Calculations on Lu2NbPO8 in P-42m with r²SCAN (remark: doubtful: the cell and its end members may not have kept one structure) yield an energy of mixing from LuPO4 and LuNbO4 in the P4/nbm structure of 24.06 meV/atom.